Simulation summary

crystal & system & method & result \\
\hline
an isolated pair of neutral He and Pt atoms & lowest electronic state found & scalar-relativistic r²SCAN & excitation energy from the lowest to the next electron configuration found at 1.5 Å 0.82 eV; excitation energy from the lowest to the next electron configuration found at 1.6 Å 0.47 eV; excitation energy from the lowest to the next electron configuration found at 1.8 Å 0.06 eV; excitation energy from the lowest to the next electron configuration found at 2 Å 0.06 eV; excitation energy from the lowest to the next electron configuration found at 2.2 Å 0.06 eV; excitation energy from the lowest to the next electron configuration found at 2.4 Å 0.05 eV \\
an isolated pair of neutral Cr and Bi atoms & lowest electronic state found & scalar-relativistic r²SCAN & excitation energy from the lowest to the next electron configuration found at 0.3 Å 0.27 eV; excitation energy from the lowest to the next electron configuration found at 0.35 Å 0.49 eV; excitation energy from the lowest to the next electron configuration found at 0.8 Å 0.45 eV; excitation energy from the lowest to the next electron configuration found at 0.9 Å 0.68 eV; excitation energy from the lowest to the next electron configuration found at 1 Å 0.65 eV; excitation energy from the lowest to the next electron configuration found at 1.1 Å 0.39 eV \\
isolated system of one neutral hydrogen atom and one neutral cadmium atom & lowest-energy electronic state found & scalar-relativistic r²SCAN & excitation energy from the lowest to the next electron configuration found at 0.05 Å 0.10 eV; excitation energy from the lowest to the next electron configuration found at 0.07 Å 0.11 eV; excitation energy from the lowest to the next electron configuration found at 0.1 Å 0.16 eV; excitation energy from the lowest to the next electron configuration found at 0.125 Å 0.19 eV; excitation energy from the lowest to the next electron configuration found at 0.15 Å 0.20 eV; excitation energy from the lowest to the next electron configuration found at 0.2 Å 0.21 eV \\
isolated system of one neutral neon atom and one neutral niobium atom & lowest-energy electronic state found & scalar-relativistic r²SCAN & excitation energy from the lowest to the next electron configuration found at 0.5 Å 0.20 eV; excitation energy from the lowest to the next electron configuration found at 0.6 Å 0.88 eV; excitation energy from the lowest to the next electron configuration found at 0.8 Å 0.55 eV; excitation energy from the lowest to the next electron configuration found at 0.9 Å 0.14 eV; excitation energy from the lowest to the next electron configuration found at 1 Å 0.76 eV; excitation energy from the lowest to the next electron configuration found at 1.2 Å 0.32 eV \\
isolated system of one neutral germanium atom and one neutral rubidium atom & lowest-energy electronic state found & scalar-relativistic r²SCAN & excitation energy from the lowest to the next electron configuration found at 0.3 Å 0.63 eV; excitation energy from the lowest to the next electron configuration found at 0.4 Å 0.35 eV; excitation energy from the lowest to the next electron configuration found at 0.45 Å 0.99 eV; excitation energy from the lowest to the next electron configuration found at 0.5 Å 0.20 eV; excitation energy from the lowest to the next electron configuration found at 0.6 Å 0.34 eV; excitation energy from the lowest to the next electron configuration found at 0.7 Å 0.27 eV \\
isolated system of one neutral lutetium atom and one neutral thallium atom & lowest-energy electronic state found & scalar-relativistic r²SCAN & excitation energy from the lowest to the next electron configuration found at 1.6 Å 0.17 eV; excitation energy from the lowest to the next electron configuration found at 1.8 Å 0.36 eV; excitation energy from the lowest to the next electron configuration found at 2 Å 0.59 eV; excitation energy from the lowest to the next electron configuration found at 2.2 Å 0.89 eV; excitation energy from the lowest to the next electron configuration found at 2.4 Å 0.90 eV; excitation energy from the lowest to the next electron configuration found at 2.6 Å 0.75 eV \\
an isolated pair of neutral Ru and I atoms & lowest electronic state found & scalar-relativistic r²SCAN & excitation energy from the lowest to the next electron configuration found at 1.8 Å 0.60 eV; excitation energy from the lowest to the next electron configuration found at 2 Å 0.50 eV; excitation energy from the lowest to the next electron configuration found at 2.2 Å 0.24 eV; excitation energy from the lowest to the next electron configuration found at 2.4 Å 0.08 eV \\
isolated system of one neutral oxygen atom and one neutral germanium atom & lowest-energy electronic state found & scalar-relativistic r²SCAN & excitation energy from the lowest to the next electron configuration found at 0.7 Å 0.63 eV; excitation energy from the lowest to the next electron configuration found at 0.8 Å 0.03 eV \\
isolated system of one neutral beryllium atom and one neutral arsenic atom & lowest-energy electronic state found & scalar-relativistic r²SCAN & excitation energy from the lowest to the next electron configuration found at 1.3 Å 0.45 eV; excitation energy from the lowest to the next electron configuration found at 1.4 Å 0.12 eV; excitation energy from the lowest to the next electron configuration found at 1.5 Å 0.61 eV; excitation energy from the lowest to the next electron configuration found at 1.6 Å 0.98 eV; excitation energy from the lowest to the next electron configuration found at 1.8 Å 0.37 eV; excitation energy from the lowest to the next electron configuration found at 2 Å 0.12 eV \\
isolated system of one neutral copper atom and one neutral tungsten atom & lowest-energy electronic state found & scalar-relativistic r²SCAN & excitation energy from the lowest to the next electron configuration found at 1 Å 0.26 eV; excitation energy from the lowest to the next electron configuration found at 1.1 Å 0.01 eV; excitation energy from the lowest to the next electron configuration found at 1.2 Å 0.34 eV; excitation energy from the lowest to the next electron configuration found at 1.3 Å 0.71 eV; excitation energy from the lowest to the next electron configuration found at 1.4 Å 0.87 eV; excitation energy from the lowest to the next electron configuration found at 2 Å 0.99 eV \\
isolated system of one neutral iodine atom and one neutral hafnium atom & lowest-energy electronic state found & scalar-relativistic r²SCAN & excitation energy from the lowest to the next electron configuration found at 0.4 Å 0.83 eV; excitation energy from the lowest to the next electron configuration found at 0.45 Å 0.87 eV; excitation energy from the lowest to the next electron configuration found at 0.5 Å 0.38 eV; excitation energy from the lowest to the next electron configuration found at 1.1 Å 0.32 eV; excitation energy from the lowest to the next electron configuration found at 1.2 Å 0.93 eV; excitation energy from the lowest to the next electron configuration found at 1.3 Å 0.56 eV \\
isolated system of one neutral bromine atom and one neutral cadmium atom & lowest-energy electronic state found & scalar-relativistic r²SCAN & excitation energy from the lowest to the next electron configuration found at 0.3 Å 0.28 eV; excitation energy from the lowest to the next electron configuration found at 0.4 Å 0.22 eV; excitation energy from the lowest to the next electron configuration found at 0.45 Å 0.01 eV; excitation energy from the lowest to the next electron configuration found at 0.5 Å 0.10 eV; excitation energy from the lowest to the next electron configuration found at 0.6 Å 0.66 eV \\
an isolated pair of neutral P and I atoms & lowest electronic state found & scalar-relativistic r²SCAN & excitation energy from the lowest to the next electron configuration found at 0.25 Å 0.34 eV; excitation energy from the lowest to the next electron configuration found at 0.3 Å 0.42 eV; excitation energy from the lowest to the next electron configuration found at 0.35 Å 0.14 eV; excitation energy from the lowest to the next electron configuration found at 0.4 Å 0.73 eV; excitation energy from the lowest to the next electron configuration found at 0.45 Å 0.71 eV; excitation energy from the lowest to the next electron configuration found at 0.6 Å 0.02 eV \\
isolated system of one neutral carbon atom and one neutral tungsten atom & lowest-energy electronic state found & scalar-relativistic r²SCAN & excitation energy from the lowest to the next electron configuration found at 0.5 Å 0.67 eV; excitation energy from the lowest to the next electron configuration found at 0.6 Å 0.12 eV; excitation energy from the lowest to the next electron configuration found at 0.7 Å 0.69 eV; excitation energy from the lowest to the next electron configuration found at 0.8 Å 0.08 eV; excitation energy from the lowest to the next electron configuration found at 1 Å 0.32 eV; excitation energy from the lowest to the next electron configuration found at 1.1 Å 0.20 eV \\
isolated system of one neutral chlorine atom and one neutral krypton atom & lowest-energy electronic state found & scalar-relativistic r²SCAN & excitation energy from the lowest to the next electron configuration found at 0.2 Å 0.98 eV; excitation energy from the lowest to the next electron configuration found at 0.25 Å 0.37 eV; excitation energy from the lowest to the next electron configuration found at 0.35 Å 0.58 eV; excitation energy from the lowest to the next electron configuration found at 0.4 Å 0.51 eV; excitation energy from the lowest to the next electron configuration found at 0.45 Å 0.56 eV; excitation energy from the lowest to the next electron configuration found at 0.5 Å 0.69 eV \\
an isolated pair of neutral B and V atoms & lowest electronic state found & scalar-relativistic r²SCAN & excitation energy from the lowest to the next electron configuration found at 0.7 Å 0.49 eV; excitation energy from the lowest to the next electron configuration found at 0.8 Å 0.25 eV; excitation energy from the lowest to the next electron configuration found at 0.9 Å 0.30 eV; excitation energy from the lowest to the next electron configuration found at 1 Å 0.52 eV; excitation energy from the lowest to the next electron configuration found at 1.1 Å 0.63 eV; excitation energy from the lowest to the next electron configuration found at 1.2 Å 0.66 eV \\